| Crystal | Symmetry | Case | Theory | Result |
|---|---|---|---|---|
| RhSF | P3m1 | O on F's site, in the growth that favours it most | r2SCAN+rVV10 with HSE06 band edges | formation energy (charge +1, Fermi level at VBM) 2.34 eV |
| BiTeI on MoS2 | - | - | HSE06 with a spin-orbit shift | calculated E_g(MoS2) 2.074 eV; calculated E_g(BiTeI) 0.974 eV |